Calculated properties

Calculations on the Ta_Bi defect in trirutile-type MgBi₂O₆ (site fraction 1/8) with HSE06 hybrid DFT (remark: doubtful: it includes the strain energy of another functional's geometry) yield a substitution energy of -7.67 eV.
With r2SCAN meta-GGA, we obtain for the Y₅ZrSb₆ (010) surface (C2/m) (6.4 Å thick film) a work function of 3.53 eV.